[DFT-HSE06] AlAs (aluminium arsenide), B_Al center: minimum B–As interatomic distance in charge state 0 = 2.19 Å, B displacement from the ideal lattice site, charge state 0 = 0.02 Å
[HISS] O interstitial in amorphous In-Ga-O (In:Ga = 1:5), at a site where it rests at charge 0 as a peroxide ion, with O bonded to Ga at 1.85 Å, Ga at 2.34 Å, and O bonded to Ga at 1.96 Å, In at 2.18 Å, Fermi level at the conduction band minimum, against ½O2 (remark: a learned potential made the glass; not checked against measurements, and a related check on crystals missed; one site in one model; includes a lasting rearrangement of the glass): defect formation energy, q = -2 = -2.82 eV
[ωB97M(2)//PBE0-D3(BJ)] gas-phase reaction [Zn(SMe)2]2 → 2 Zn(SMe)2 (remark: not checked against measurements): ΔH_298K of dissociation = 136.7 kJ/mol
[r2SCAN+rVV10//rev-vdW-DF2] reaction Zr(N(CH3)2)2* → Zr(CH3NCH2)(N(CH3)2)* + H* on Si-terminated ZrSi2(021) (axes c < a < b) (remark: this method puts whole depositions too far uphill): ΔEr (each adsorbed species calculated separately) = -0.32 eV
[ωB97M-V//r2SCAN+rVV10] otherwise clean GaN(11-20) surface, reaction CH3* + H* → CH4(g) (recombinative desorption) at two bonded surface atoms (Ga-CH3 and N-H), 1.14 nm² simulation cell (remark: not checked against measurements): net reaction energy to the desorbed, separated products = 0.99 eV, ΔEr to the adsorbed product state, prior to desorption = 0.72 eV, energy needed to release the adsorbed product into the gas phase = 0.26 eV
[HISS] an O vacancy near the interface of amorphous Al2O3 on amorphous InGa3Zn2O8, 3.9 Å into the amorphous InGa3Zn2O8 from interface 2, at a site bonded to 2 Ga + 1 Zn, Fermi level at the VBM of amorphous InGa3Zn2O8, against O2 molecules (remark: one site in one model; a lower structure may be missing; not checked against measurements): formation energy (q = +2) = -2.53 eV
[HSE06 (partly with r2SCAN force constants) + T-matrix and Boltzmann transport] zinc-blende GaAs in F-43m, Ca on Ga's site, charge -1, no free-carrier scattering, 1e20 defects/cm³ (remark: the same calculation in r2SCAN missed its lab check on dopants that give free carriers; the defect's scattering is probably a little low; from a small supercell, whose images affect the defect strongly): phonon thermal conductivity at 200 K = 29.9 W/(m·K), phonon thermal conductivity at 400 K = 17.7 W/(m·K), phonon thermal conductivity at 600 K = 12.6 W/(m·K)
[DFT-PBEsol] (0001) surface of β-Si3N4 bearing 6.0 NH2 and 6.0 NH per square nanometer, band of the N-H stretch of weakly hydrogen-bonded NH bonded to two Si (one mode per cell) at the reacting site after the step N-MoF5* + N2H4 → N-MoF4(NHNH2)* + HF (earlier: MoF6 binds at N-H and loses F as HF; one surface proton had also moved), slab model with a cell area of 1.5 nm² (remark: the product may have lower forms): average length of the stretching bonds = 1.029 Å
[harmonic transition-state theory on optB88-vdW//rev-vdW-DF2] MoO(OH)* + H* → MoO* + H2O* on Si-terminated tetragonal MoSi2(112) (remark: the same calculation in rev-vdW-DF2 missed its lab check on barriers; the saddle is only one stage's, and another may be higher; DFT didn't follow the whole path): log10 of the forward rate constant in s⁻¹ at 200 °C, per site at unit coverages = -4.1, log10 of the forward rate constant in s⁻¹ at 300 °C, per site at unit coverages = -1.2, log10 of the forward rate constant in s⁻¹ at 400 °C, per site at unit coverages = 0.8, log10 of the backward rate constant in site⁻¹ s⁻¹ at 300 °C and unit coverages = 10.0
[CCSD(T) with measured sublimation enthalpies] reaction Ir(CH2CHCHCH2)Cp(g) + 1/2 H2(g) → Ir(s) + CpH(g) + CH2CHCHCH2(g): 298 K reaction enthalpy = -0.05 eV
[B3LYP-D4/C-PCM] Si–Ge bond cleavage in SiH2(OH)-GeH3 (a cluster model of SiGe) by F⁻ in aqueous solution, plus 3 explicit H2O, etchant conc. 1 M, proceeding associatively (remark: this method missed its lab check; rough, as its top isn't a saddle; ωB97M-V's barriers for Ge and SiGe are far above those from measured etch rates): Gibbs energy change at 25 °C on going from the structure at the foot of the ωB97M-V barrier to the one at its top = 51.7 kJ/mol
[rev-vdW-DF2] P at the S site of a free-standing 2H-phase Janus MoSSe monolayer (remark: not checked against measurements): formation energy when neutral (from black P and α-S) = 1.88 eV
[LAK on r2SCAN geometries] amorphous Ga-Zn-O with Ga:Zn = 1:1, O atom (bonded to 2 Ga and 2 Zn at 1.86 to 2.32 Å), sample 2, generated by quenching, no defect introduced (remark: such values missed their lab check; a learned potential made the glass; the sign means little, as η is near 1): nuclear quadrupole coupling constant C_Q of ¹⁷O = -3.16 MHz
[LC-ωPBE-D3(BJ)/SMD//B3LYP-D4] aqueous oxidation of the Si-Si bond of Si(SiH3)(CH3)(OH)-SiH3 (a cluster model of silicon with carbon) by HO2⁻, stepwise oxidation mechanism, 3 additional explicit waters, etchant concentration 1 mol/L (remark: this method missed its lab check): ΔG of the reactant complex vs. separated reactants (25 °C) = -8.9 kJ/mol, relative Gibbs energy of TS1 (Si-O formation, 25 °C, separated reactants taken as zero) = 34.2 kJ/mol, ΔGIM relative to the sum of the isolated reactants (adduct intermediate, T = 25 °C) = 33.5 kJ/mol, Gibbs energy at 25 °C of the second activated complex (formation of Si–O, scission of Si–Si and O–O, transfer of hydrogen) taking the separated reactants as zero = 48.0 kJ/mol, G(product complex) − G(separated reactants) at 25 °C = -530.9 kJ/mol
[r2SCAN+rVV10//rev-vdW-DF2] reaction 3 RhH(PF3)4(g) + 4 SiH4(g) → Rh3Si4(s) + 12 PF3(g) + 19/2 H2(g) (remark: this method missed its lab check, putting depositions too far uphill): reaction energy without zero-point or thermal corrections = 2.46 eV, reaction free energy at 200 °C with each gas at 1 bar = -8.03 eV, reaction free energy at 300 °C with each gas at 1 bar = -10.00 eV, reaction free energy at 400 °C with each gas at 1 bar = -11.95 eV
[r2SCAN with HSE06 band edges] ferroelectric lithium metaniobate in R3c, No. 161, N_O center (remark: such peaks were too low in GaN; this method missed its lab check on levels): photoluminescence peak energy for radiative recombination of a conduction-band electron with the defect in charge state 0 = 1.81 eV
[r2SCAN + Landauer transport] S at the Σ17 (410)[001] symmetric tilt grain boundary in fcc Cu, replacing Cu, 1.26 solute atoms per nm² (remark: this method missed its lab check on pure metals' clean boundaries; may not be converged): added area-specific resistance vs. the undoped boundary = 0.155 fΩ m², specific resistance = 0.284 fΩ m², mean electron reflectivity = 24.4 %, area-normalised Landauer conductance, G/A = 0.8583 ×10¹⁵ S/m²
[r2SCAN+rVV10] O atom adsorbed on the amorphous SiO2 surface at 4.1 OH/nm², coverage of 0.69 nm⁻² (remark: this method missed its lab check; distant slab atoms move, so it may depend on the cell's size; one small patch, and a learned potential made the glass; the surface is metastable, as it has a lower form; a bond of the surface opens): adsorption energy E_ads (negative = exothermic) = -1.85 eV, binding energy relative to ½ O2 (negative = more stable than ½ O2) = 0.98 eV
[ωB97X-D3(BJ)] gaseous SnCl3(OMe), name: trichloro(methoxo)tin: largest Cl–Sn–O bond angle = 110 °
[RPBE] Mo adatom on Si-terminated A15 Mo3Si(210), without reconstruction, thermodynamically most stable termination (remark: not checked against measurements; this ideal face wouldn't be stable in equilibrium): effective formation energy for the stoichiometric composition of the bulk at 300 °C, relative to that bulk = 0.44 eV
[ωB97M-V//ωB97X-D3(BJ)] gas-phase ion-pair formation e⁻ + ZnMeI → ZnI⁻ + CH3⁺ + e⁻ (remark: not checked against measurements): 0 K thermochemical threshold energy = 10.49 eV
[DFT-HSE06] amorphous SiO2 capped with amorphous Y2O3, O atom (bonded to 2 Si at 1.62 to 1.64 Å with an angle of 130°; 5.7 Å into the amorphous SiO2 from the interface) in a stack (remark: one small model of the interface): IAO partial charge on O in the ground state = -0.91 e
[HSE06 on r2SCAN geometries] amorphous Ga-Zn-O with Ga:Zn = 1:2, O atom (bonded to 1 Ga and 3 Zn; 3.80 Å from the defect) (the higher in coupling of 2 such) at interstitial H (charge +1; as a hydroxyl; nearest metals Ga at 2.4 Å, Zn at 2.5 Å, Zn at 2.5 Å, Zn at 2.6 Å and Zn at 2.8 Å) (remark: such values missed their lab check; a learned potential made the glass; includes a lasting rearrangement of the glass; the sign means little, as η is near 1): nuclear quadrupole coupling constant C_Q of ¹⁷O = 3.53 MHz
[DFT-HSE06] cubic Laves phase Al2La in Fd-3m, No. 227, relaxed using the r2SCAN functional: vF (Fermi-surface average) = 4.92 ×10⁵ m/s
[HSE06-D3(BJ)//r2SCAN+rVV10 with a CCSD(T) cluster correction] 2×1-reconstructed Si0.5Ge0.5(100) surface, one Cl per dimer atom, etch step (*Si)2GeCl2 + HCl(g) → (*Si)GeCl3 + *SiH (HCl breaking the Ge-Si back bond; once the site has reacted with 1 Cl2), starting geometry around one Ge atom: Ge-Cl bonds of 2.14 and 2.24 Å, Ge-Si bonds of 2.37 and 2.46 Å, in a cell of 1.22 nm² (remark: not checked against measurements; includes the strain of a crowded layer; one random arrangement of the alloy): binding energy of the reactant on the surface before reaction (negative if bound) = -0.18 eV, ΔE_rxn (separated reactants → product) = -0.79 eV
[scalar-relativistic LDA] isolated neutral Ba–Os diatomic system, lowest electronic state found, head-on collision, vs. center-of-mass energy (remark: not checked against measurements): internuclear separation at closest approach for E = 300 eV = 1.012 Å, internuclear separation at closest approach for E = 1000 eV = 0.764 Å, internuclear separation at closest approach for E = 3000 eV = 0.564 Å
[ωB97M-V//r2SCAN+rVV10] hydroxylated monoclinic-phase HfO2 (-111), OH site density 2.3 per nm² terminal plus 2.3 per nm² bridging, reaction O-H* + Hf(OMe)4 → O-Hf(OMe)3* + MeOH (first ligand exchange), 1.31 nm² simulation cell (remark: r2SCAN+rVV10 missed its lab check on barriers; a higher saddle may lie on the way): ΔE‡ (from the adsorbed state) = 0.87 eV, ETS relative to separated reactants = -3.41 eV, activation energy of the reverse reaction starting from the adsorbed products = 0.29 eV, overall reaction barrier, maximum energy rise from any state to a subsequent state, including product desorption = 1.58 eV
[DFT-HSE06] CuAu-I Ga0.5Al0.5As, Ag_Al center, ordered phase of the alloy: PL band width W(300 K) for electron capture by the -1 state = 0.21 eV
[rev-vdW-DF2//r2SCAN+rVV10] beta-ZrF4 (-111), reaction Zr(CH3)3* + F* → Zr vacancy + ZrF(CH3)3(g) at a top Zr atom (originally bonded to 6 F), in-plane supercell area: 1.80 nm2 (remark: not checked against measurements): E_des(etch product) = 1.34 eV
[optB88-vdW//r2SCAN+rVV10] bare Pnma-NiSi(010) (b < a, c), reaction HfCl4 → HfCl3* + Cl* at a full inhibitor layer of butanethiol (bound by BuSH → C4H9S* + H*; 4.4 per nm²), less one molecule per cell,, 1.13 nm² periodic slab model (remark: not checked against measurements; other bonds change too; the reference layer relaxed to a lower form; the slab has a lower form): E(adsorbed products) − E(separated reactants) = -0.74 eV
[scalar-relativistic ωB97M-V] isolated neutral B–Hg diatomic system, lowest electronic state found, head-on collision, vs. center-of-mass energy (remark: not checked against measurements): internuclear separation at closest approach for E = 1000 eV = 0.4311 Å, internuclear separation at closest approach for E = 3000 eV = 0.2817 Å
[ωB97X-D3(BJ)] gaseous MoHCl, name: chlorohydridomolybdenum: Mo partial atomic charge (Hirshfeld) = 0.43 e, H partial atomic charge (Hirshfeld) = -0.16 e, Cl partial atomic charge (Hirshfeld) = -0.27 e, integrated spin density on the Mo atom (Hirshfeld partitioning) = 3.85, integrated spin density on the H atom (Hirshfeld partitioning) = 0.01, integrated spin density on the Cl atom (Hirshfeld partitioning) = 0.14